| formula | symmetry | case | functional | remark | change in relaxed cleavage energy per iridium atom (energy of segregation from the crystal to the cleaved surface, negative means embrittlement) [eV] | relative change in relaxed cleavage energy compared with the pristine crystal [%] | relaxed cleavage energy (sum over both faces) [J/m2] |
|---|---|---|---|---|---|---|---|
| molybdenum silicide (MoSi$_2$) | I4/mmm | (001) cleavage through a layer of substitutional Ir on Mo sites, C11b structure, 2.44 Ir per nm² or 1 per 4 primitive cells of the plane, neutral cell, cut between atomic planes 1.33 Å apart, with Si outermost on both sides | RPBE on rescaled r2SCAN geometries | not checked against measurements | -1.34 | -11.8 | 3.83 |